Calculated properties

[derived from G0W0 from r²SCAN] I1 Na1 Sn1 Te1 in Pmm2, No. 25, gap: G0W0, wavelength: 1064, thickness: 500: theoretical Eg^QP (G₀W₀) = 0.70 eV